According to DFT (PBEsol), a random distribution of molybdenum vacancies in MoSi$_{2}$ (molybdenum silicide) in I4/mmm (17% of Mo sites, equivalent to 5.8 per 100 total lattice sites) has a shortest distance from Mo to the nearest Mo of 3.10 Å, a shortest distance from Mo to the nearest Si of 2.48 Å and a shortest distance from Si to the nearest Si of 2.33 Å.